First-principles data

compound, symmetry, case, functional, remark, surface energy γ [J/m²]
orthorhombic Cd₃SSeTe(100) slab, Imm2, 8.9 Å film, DFT (PBE), -, 0.24
rhombohedral Li₂MgAg₄Zn(101̄0) slab, R3̄m, 6.6 Å film, DFT (PBE), -, 0.82
perovskite LaLuO₃(100) slab, -, 6.0 Å film, MACE-MPA-0 (machine-learned potential), -, 1.06
orthorhombic RuB₂(100) slab, Pmmn, 4.3 Å film, DFT (PBEsol), -, 3.09
tetragonal RuCoAl₂(110) slab, P4/mmm, 4.1 Å film, PET-OMat-S (machine-learned potential), -, 2.15
tetragonal CeCu₂SiGe(100) slab, I4mm, 4.1 Å film, DFT (r2SCAN), doubtful: the cell isn't fully relaxed, 1.49
hexagonal ordered CdS₀.₅Se₀.₅(101̄0) slab, P6₃mc, 7.3 Å film, DFT (PBEsol), -, 0.40
orthorhombic V₂B₃(001) slab, Cmcm, 10.4 Å film, PET-OMat-S (machine-learned potential), -, 3.64
monoclinic NiAl₅(100) slab, C2/m, 6.7 Å film, MEAM (force field), -, 0.55
trigonal Cs₂NaBr₃(112̄0) slab, P3̄m1, 9.5 Å film, DFT (PBE), doubtful: it includes the strain energy of another functional's geometry, 0.10
orthorhombic HfNb₃N₄(100) slab, Imm2, 7.5 Å film, DFT (PBE), -, 2.46
rhombohedral B₂AsSb(112̄0) slab, R3m, 5.3 Å film, rSCAN, doubtful: it includes the strain energy of another functional's geometry, 1.35
trigonal Ga₃PAsSb(112̄0) slab, P3m1, 8.1 Å film, PET-OMat-S (machine-learned potential), -, 0.46
rhombohedral Ti₄C₃N(112̄0) slab, R3̄m, 4.5 Å film, DFT (PBEsol), -, 3.88
hexagonal Re(0001) slab, P6₃/mmc, 4.5 Å film, WC, -, 2.90
monoclinic Ni₃Al₄(001) slab, C2/m, 9.1 Å film, AM05, doubtful: it includes the strain energy of another functional's geometry, 1.76